First-principles data

When the Σ = 11 (332) boundary in copper with sulfur segregated to the large-volume substitutional site is calculated with DFT-r2SCAN, the segregation energy per defect is -0.471 eV, the boundary energy is 0.537 J/m², the excess volume is 0.760 Å and the specific resistance is 0.4919 fΩ m².
We ran PET-OMATPES (a learned potential) on a Σ5(310) grain boundary in Co with B in hole 1 and H in hole 2 and H in hole 3 and Si for its tight atom and found that its segregation energy per defect is -0.766 eV, its boundary energy is -1.07 J/m² and its excess volume is 0.872 Å.
We ran DFT-r2SCAN on a 2-fold supercell of the Σ5(310) boundary in Mo with C segregated interstitially at positions 1 and 2 and found that its segregation energy per defect is -2.04 eV, its boundary energy is -0.236 J/m² and its excess volume is 0.596 Å.
We ran PET-MAD (a learned potential) on a Σ13(510) grain boundary in Mo with O in hole 1 and C in hole 3 and found that its segregation energy per defect is -1.45 eV, its boundary energy is -0.15 J/m² and its excess volume is 0.680 Å.
When a Σ17(410) Mo grain boundary doped interstitially with O at position 1 is calculated with DFT-r2SCAN, the segregation energy per defect is -3.23 eV, the boundary energy is 0.902 J/m², the excess volume is 0.369 Å and the specific resistance is 0.9628 fΩ m².
When the Ru (11-22) grain boundary with C at interstitial site 2 is calculated with PET-MAD (a learned potential), the segregation energy per defect is -0.0348 eV, the boundary energy is 0.511 J/m² and the excess volume is 0.343 Å.
We ran PET-MAD (a learned potential, grain ang: 18, relaxed ang: 14) on a Σ17(410) grain boundary in Cu with vacancies at both the loose site and the tight site and found that its segregation energy per defect is -0.335 eV, its boundary energy is 2.00 J/m² and its excess volume is 0.829 Å.
When a Σ7(123) grain boundary in W with O in hole 1 is calculated with LDA (VASP, on a learned potential's structure), the segregation energy per defect is -3.05 eV.
When a Σ27(115) iridium grain boundary with phosphorus replacing the host atom at the spacious site is calculated with PET-MAD (a learned potential), the segregation energy per defect is -1.19 eV and the excess volume is 0.796 Å.
When the iridium Σ11(113) boundary hosting chlorine in interstitial void no. 1 is calculated with PET-MAD (a learned potential), the segregation energy per defect is -1.59 eV and the excess volume is 1.33 Å.
When a Σ27(115) grain boundary in Ir with P in hole 1 and Si in hole 3 is calculated with PET-MAD (a learned potential), the segregation energy per defect is -1.41 eV, the boundary energy is 0.307 J/m² and the excess volume is 0.832 Å.
We ran PET-MAD (a learned potential) on a (10-15) grain boundary in Ru with C in hole 1 and C in hole 2 and S for its roomy atom and found that its segregation energy per defect is -0.996 eV, its boundary energy is 0.238 J/m² and its excess volume is 0.802 Å.
When a (10-11) grain boundary in Ru with its roomy atom taken out, in a 5-fold cell is calculated with PET-MAD (a learned potential), the segregation energy per defect is 0.0791 eV, the boundary energy is 0.959 J/m² and the excess volume is 0.257 Å.
We ran PET-MAD (a learned potential, grain ang: 18, relaxed ang: 14) on the Mo Σ17(410) GB with a tight-site vacancy and found that its segregation energy per defect is -2.58 eV, its boundary energy is 1.86 J/m² and its excess volume is 0.175 Å.
We ran DFT-r2SCAN on a Σ5(310) Cu grain boundary (variant 2) co-doped with C (interstitial site 2) and S (tight substitutional site) and found that its segregation energy per defect is -0.614 eV, its boundary energy is 0.305 J/m², its excess volume is 1.42 Å and its specific resistance is 1.180 fΩ m².
We ran LDA (Quantum ESPRESSO, on a learned potential's structure) on a (11-23) GB in ruthenium decorated with S in void 2 and missing its loosely packed Ru atom and found that its segregation energy per defect is -2.99 eV and its boundary energy is 0.44 J/m².
When a Σ5(310) grain boundary in Cu with C in hole 1, in a 2-fold cell is calculated with PET-MAD (a learned potential), the segregation energy per defect is -0.736 eV, the boundary energy is 0.658 J/m² and the excess volume is 0.377 Å.
When a Σ5 twist (100) grain boundary in Cu with O in hole 2 and S for its roomy atom and S for its tight atom is calculated with PET-MAD (a learned potential), the segregation energy per defect is -0.245 eV, the boundary energy is 0.452 J/m² and the excess volume is 1.43 Å.
We ran PET-MAD (a learned potential) on a Σ5(210) grain boundary in Rh with B at interstitial site 3 and substitutional C at the tight site and found that its segregation energy per defect is 0.19 eV and its excess volume is 1.14 Å.
We ran PET-MAD (a learned potential) on a Σ3(112) grain boundary in W with Si for its tight atom and found that its segregation energy per defect is -0.671 eV, its boundary energy is -0.142 J/m² and its excess volume is 1.11 Å.
When the Σ13(320) boundary of Mo with C and S co-segregated to the spacious and compact substitutional sites, respectively is calculated with DFT-r2SCAN, the segregation energy per defect is -1.90 eV, the boundary energy is 0.256 J/m², the excess volume is 0.844 Å and the specific resistance is 1.044 fΩ m².
We ran PET-MAD (a learned potential) on a 2-fold supercell of the Σ11(113) grain boundary in copper with oxygen replacing the host atom at the most spacious site and found that its segregation energy per defect is -0.17 eV, its boundary energy is 0.218 J/m² and its excess volume is 0.866 Å.
We ran PET-MAD (a learned potential) on a Σ = 7 (123) CSL boundary in tungsten with one F atom in interstice 3 per 2-fold cell and found that its segregation energy per defect is -3.23 eV and its excess volume is 0.516 Å.
When the ruthenium (10-15) grain boundary co-doped with oxygen (interstitial site 2), sulfur (loose substitutional site) and carbon (tight substitutional site) is calculated with PET-MAD (a learned potential), the segregation energy per defect is -0.797 eV, the boundary energy is 0.52 J/m² and the excess volume is 1.04 Å.
When the Σ13(320) boundary of Mo with S segregated to both interstitial position 1 and the spacious substitutional site is calculated with PET-MAD (a learned potential), the segregation energy per defect is -1.83 eV, the boundary energy is 0.0500 J/m² and the excess volume is 0.788 Å.
When a Σ9(221) grain boundary in Cu with C in hole 1 and C in hole 3 and O for its roomy atom, in a 3-fold cell is calculated with PET-MAD (a learned potential), the segregation energy per defect is -0.671 eV, the boundary energy is 0.315 J/m² and the excess volume is 0.593 Å.
We ran DFT-r2SCAN on a (11-21) grain boundary in Ru with S in hole 1 and O in hole 3 and found that its segregation energy per defect is -1.50 eV, its boundary energy is -1.28 J/m², its excess volume is 1.15 Å and its specific resistance is 1.036 fΩ m².
When a Σ3(112) boundary in tungsten containing an interstitial carbon impurity at site 1 is calculated with PET-MAD (a learned potential), the segregation energy per defect is -1.97 eV and the excess volume is 0.462 Å.
When a Σ3(111) boundary in rhodium containing an interstitial boron impurity at site 1 is calculated with PET-MAD (a learned potential), the segregation energy per defect is -0.132 eV, the boundary energy is -0.29 J/m² and the excess volume is 0.903 Å.
We ran PET-MAD (a learned potential) on a Σ3(112) grain boundary in Co with its roomy atom taken out and its tight atom taken out and found that its segregation energy per defect is -1.86 eV, its boundary energy is 1.06 J/m² and its excess volume is 0.0725 Å.
When a Σ5(310) grain boundary in W with H in hole 1, in a 2-fold cell is calculated with r²SCAN (VASP, on a learned potential's structure, coarse mesh), the segregation energy per defect is -0.968 eV.